DFT results

According to DFT-PBE, a two-dimensional crystal of Sb₂Te₃ (-3% biaxial strain in its plane) has an energy relative to the unstrained structure of 15.29 meV atom⁻¹ and an average in-plane stress σ2D (+ tensile, − compressive) of -2.542 N/m.

At the PET-MAD-S 1.6 (machine-learned potential) level, Pd3Pb2S2 (R-3m) (+2% uniaxial strain along [11-20]) shows an energy relative to the unstrained structure of 0.988 meV atom⁻¹ and a uniaxial stress (+ tensile, − compressive) of 0.776 GPa.